First-principles data

Formula & Symmetry & System & Functional & Remark & Arrhenius activation energy at 300 °C of the net-transport (not tracer) diffusivity of Ta (in the basal plane) [eV] & Log10 of the net-transport (not tracer) diffusivity of Ta in cm²/s at 100 °C (in the basal plane) & Log10 of the net-transport (not tracer) diffusivity of Ta in cm²/s at 300 °C (in the basal plane) & Log10 of the net-transport (not tracer) diffusivity of Ta in cm²/s at 400 °C (in the basal plane) & Prefactor of the net-transport (not tracer) diffusivity of Ta (in the basal plane) [cm²/s] & Activation volume of the net-transport (not tracer) diffusivity of Ta (in the basal plane) [atomic volumes] \\
\hline
ditantalum silicide (Ta$_{2}$Si) & I4/mcm & Ta-rich by 0.2 at.% & r²SCAN + transition-state theory with r²SCAN vibrations & this method missed its lab check on diffusion in compounds; a lower path may exist & 5.72 & -77.6 & -50.5 & -43.1 & 0.6 & 1.10 \\